β-Si3N4, Er(Si) / r²SCAN with HSE06 band edges / zero-phonon energy for electron capture at a centre of charge 0: 5.09 eV / relaxation energy for electron capture in charge state 0: 2.15 eV / emission peak energy for radiative electron capture in charge state 0: 2.94 eV / spectral width of the emission at T = 300 K (e⁻ capture, initial q = 0): 0.94 eV